When a slab model of the tetragonal Hf0.5Zr0.5O2 (110) surface (P42/nmc, free-standing, 6 cation layers) (indexed on a 3.6 × 3.6 × 5.2 Å cell, Hf and Zr in alternate planes, 2×1 cell, bare, held to its symmetry) is calculated with one-shot HSE06 on r2SCAN+rVV10 orbitals and geometries (remark: not checked against measurements; keeps its phase only while its symmetry is held; the k-mesh can miss a band edge), the electron affinity (from the bulk band edge, mean of both faces) is 2.85 eV. When a freestanding (010)-oriented antipolar Pbca HfO2 thin film with a thickness of 6 cation layers (orientation referred to a 10.0 Å × 5.2 Å × 5.0 Å cell, in-plane strain ε_xx = ε_yy = +3%, uncovered faces) is calculated with one-shot HSE06 on r2SCAN+rVV10 orbitals and geometries (remark: not checked against measurements; the k-mesh can miss a band edge), the electron affinity (from the bulk band edge, mean of both faces) is 3.30 eV. We ran one-shot HSE06 on r2SCAN+rVV10 orbitals and geometries on an m-ZrO2 (101) slab in vacuum (P21/c, 12 cation layers) (clean surface) (remark: not checked against measurements; the k-mesh can miss a band edge) and found that its electron affinity (from the bulk band edge, mean of both faces) is 1.58 eV.